First-principles data

Al3 Cu1 Ti2 [No. 6] | DFT-r2SCAN | average distance from the Ti site to its 12 nearest neighbors: 2.845 Å